Compound	Space group	System	Theory	Remark	Result
CsAgF3 perovskite	I4/mcm	-	GGA-PBE	-	electronic density of states near the Fermi level (within about 0.4 eV) 0.247 states/eV per atom
MgO3Zn2	Imm2	(0 1 0) face, slab thickness = 14.7 Å	GGA-PBE	-	ionisation energy 6.09 eV
SnBi	-	(100) film, about 9 Å thick	GGA-PBE	-	work function 4.20 eV
FeNiPt	P3m1	Cu_Pt center, 11.1% Cu doping	GGA-PBE	-	electronic density of states near the Fermi level (within about 0.4 eV) 0.928 states/eV per atom; spin polarization around the Fermi energy -53.65 %; cell spin magnetic moment 33.78 μ_B; largest on-site spin moment 2.857 μ_B
AlAsInP	I212121	-	PBE+D4	doubtful: it includes the strain energy of another functional's geometry	energy of mixing ΔE_mix (reference states: In2PAs and Al2PAs, both in space group P-4m2) -1.482 meV per atom
GeSi4Sn	Imm2	-	GGA-PBEsol	-	bulk modulus K 77 GPa
AgCa	Cmcm	(0 0 1) face, slab thickness = 11.7 Å	GGA-PBE	-	γ_surf 0.65 J/m^2
Sn	P63/mmc	-	LDA	doubtful	electronic density of states near the Fermi level (within about 0.2 eV) 0.037 states/eV per atom
InAl5	C2/m	(010) surface, 13.6 Å film	LDA	doubtful: it includes the strain energy of another functional's geometry	γ_surf 1.03 J/m^2
SSb2SeTe	-	neutral V_Te center (3-fold site) in a sheet, 20 atoms per supercell	GGA-PBEsol	doubtful	electron affinity 4.58 eV
FeMnNi2	Pmmm	(1 1 0) face, slab thickness = 6.0 Å	GGA-PBEsol	not the ground state	electronic density of states near the Fermi level (within about 0.2 eV) 1.186 states/eV per atom; spin polarization around the Fermi energy -23.08 %; largest on-site spin moment 3.426 μ_B
Si4Ge3C	P-43m	Al substituting for Si, 12.5% Al	LDA	-	electronic density of states near the Fermi level (within about 0.4 eV) 0.193 states/eV per atom
HfS6Zr2	-	2D form	GGA-PBEsol	-	cell parameter a 3.620 angstrom; cell parameter along the b axis 18.80 angstrom; vertical distance between the top and bottom atoms 2.902 angstrom
C3GeSiSn	Cm	-	TPSS	doubtful: it includes the strain energy of another functional's geometry	energy of mixing ΔE_mix (reference states: SnSi2C3 and SnGe2C3, both in space group P3m1) -2.963 meV per atom
ordered Zr0.5Ti0.5O2	Pmc21	neutral V_Ti center, 24-atom cell, chemical potentials of the pure elements	r²SCAN	doubtful: it includes the strain energy of another functional's geometry	formation enthalpy 16.26 eV
MgS	P63mc	neutral V_Mg center (site 2 of 4), 48 atoms per supercell	GGA-PBEsol	-	average displacement of first-nearest-neighbor atoms away from the defect site 0.055 angstrom; maximum change in position of a host atom 0.089 angstrom
WO2	-	(100) film, about 10 Å thick	GGA-PBEsol	-	calculated E_gap 0.00 eV
Br4Cd3F2	I4/mmm	(1 0 0) face, slab thickness = 15.8 Å	GGA-PBEsol	-	γ_surf 0.11 J/m^2
AlAu	P21/m	(1 0 0) face, slab thickness = 19.1 Å	r²SCAN	-	work function 4.33 eV
HfNTi	Pmn21	(1 0 0) face, slab thickness = 4.7 Å	PBE+rVV10L	doubtful: it includes the strain energy of another functional's geometry	γ_surf 2.61 J/m^2
BGaSb2	R3m	(11-20) face, slab thickness = 4.0 Å	r²SCAN	-	calculated E_gap 1.11 eV
Si	Ia-3	(1 1 0) face, H-capped slab of thickness 7.1 Å	GGA-PBE	-	film thickness t between the outermost non-hydrogen atom centers 6.829 angstrom; shortest distance between non-H atoms 2.312 angstrom
Pb6S5Se	P2/m	-	MACE-MPA-0 (machine-learned potential)	-	G_VRH 24.26 GPa; Hill Young's modulus EH 62.42 GPa
ordered Hf0.5Zr0.5S2	C2/m	2D form, number of layers: 1	PBE0@PBE	-	calculated E_gap 2.72 eV
Co4Fe5Ni	P4/mmm	Cu_Fe center (next to 8 Co), 10% Cu doping	GGA-PBEsol	-	cell parameter a 2.811 angstrom; cell parameter along the c axis 13.85 angstrom; ⟨dNN⟩ (dopant site, 8-fold coordination) 2.447 angstrom; atomic volume change ΔΩ/Ω0 -0.303 %
wurtzite SiGe	P63mc	(11-20) surface, 5.9 Å film, hydrogen-capped	RPBE	-	electron affinity 2.74 eV
Sn2Si3CGe4	Cm	(010) surface, 3.9 Å film	GGA-PBE	-	electron affinity 4.24 eV
InCu3O2	P2	-	MACE-MPA-0 (machine-learned potential)	-	bulk modulus K 55 GPa
Br6Cs2LiSb	Amm2	-	GGA-PBE	-	calculated E_gap 0.57 eV
GaLiS2	Pna21	(1 0 0) face, slab thickness = 6.5 Å	PBE0@PBE	-	electron affinity 2.79 eV
CSi7	Pmm2	Al_C center, sublattice concentration 1/4	GGA-PBE	doubtful: it includes the strain energy of another functional's geometry	ΔE_sub -0.35 eV
AgO3Ta	R-3c	-	GGA-PBEsol	-	calculated E_gap 1.69 eV